Computed values

1. Ti2I3Br3 (P-62m): r2SCAN+U+rVV10 average volume per atom 33.8 Å3/atom
2. FrS2AtO8 (C2/m): DFT (r2SCAN) average volume per atom 19.7 Å3/atom
3. Cd2RhNpO8 (Cmmm): DFT (r2SCAN) average volume per atom 13.2 Å3/atom
4. KAgBr4 (C2/c): r2SCAN+rVV10 average volume per atom 30.7 Å3/atom
5. GaCr3TiSe8 (R3m): DFT (r2SCAN) average volume per atom 21.9 Å3/atom
6. WMoNiB2 (Imm2): DFT (r2SCAN) average volume per atom 10.2 Å3/atom
7. YCo2Rh2B4 (P42mc): DFT (r2SCAN) average volume per atom 10.8 Å3/atom
8. Na3Ca2TaS6 (C2/m): DFT (r2SCAN) average volume per atom 21.6 Å3/atom